{"formula": "Hf2TaCN", "sg": "R3m", "xc": "r²SCAN", "mass density [g/cm3]": 13.78, "mean nearest-neighbour distance [Å]": 2.248, "lattice constant a [Å]": 3.195, "c-axis lattice parameter [Å]": 23.07, "⟨d⟩ from the Ta site to its 3 NNs [Å]": 2.216}